ordered HgS0.5Te0.5 (P-4m2, tetragonal), under biaxial strain of +1% in the (001) plane
functional: r²SCAN
strain along the (001) plane normal: -1.482 %